HISS predicts that the (100) face of Cd$_{3}$SnSe$_{4}$ in I-42m, no. 121 (slab thickness = 12.5 Å) has an electron affinity of 4.65 eV.